Within DFT-PBEsol, zinc-site aluminum (Al_Zn) (site 1 of 3) in MgLa2Pt3Zn4 (space group C222, no. 21) (1 in every 12 substituted) is found to have an energy of substitution of -0.58 eV. Within DFT-PBEsol, a (110)-cut slab of HfTi2Se (≈10-Å-thick layer with the outermost Ti substituted by V, indices in the ordered crystal's lattice basis) is found to have an average DOS within approximately ±0.2 eV of the Fermi level of 0.974 states/eV per atom, a spin polarisation of the electronic states near the Fermi level of 8.25 % and a highest spin moment of any atom of 1.258 Bohr magnetons. Ni3Au2In2 (space group R-3m) was studied in DFT-r2SCAN, where its formation energy from the elements equals -0.05 eV atom⁻¹. Molybdenum-site vanadium (14-fold site) in Mo4Co3 (space group P6/mmm, no. 191) (doped with 25% vanadium) was studied in DFT (LDA) (remark: doubtful), where its average DOS within approximately ±0.4 eV of the Fermi level equals 0.975 states/eV per atom. the AuSn4Sb (001) surface (space group C2/c, no. 15) (8.8 Å slab) was studied in DFT-PBEsol, where its mean nearest-neighbour (NN) spacing equals 2.813 Å, its film thickness (nucleus to nucleus) equals 7.111 Å and its shortest interatomic distance equals 2.701 Å. Within DFT-r2SCAN, nickel-site zinc (Zn_Ni) in Co3Ni3Cu (space group P6_3/m, no. 176) (1 in every 12 substituted) is found to have a lattice constant a of 6.577 Å, a c lattice constant of 4.050 Å, a mean dopant–neighbour distance over the 12 closest atoms of 2.510 Å and a ΔV/V (per-atom volumes) of 0.759 %. Within optB88-vdW, the VIr8 (110) surface (space group I4/mmm, no. 139) (11.4 Å slab) (remark: doubtful: it includes the strain energy of another functional's geometry) is found to have an E_surf of 3.06 J m⁻². Within DFT-r2SCAN, MgAgZn2 (space group I4/mmm) is found to have a lattice constant a of 4.038 Å and a c lattice constant of 7.856 Å.